DFT results

Calculations on Li3Tb2YSe6 in C2/m with r2SCAN meta-GGA yield a NN Li–Se separation of 2.84 angstrom, a NN Y–Se separation of 2.86 angstrom and a NN Tb–Se separation of 2.87 angstrom.
Calculations on LaCuI in P-3m1 with r2SCAN+rVV10 yield an ε1 at 633 nm of 1.1 and an imaginary relative permittivity (2nk) at 633 nm of 3.5.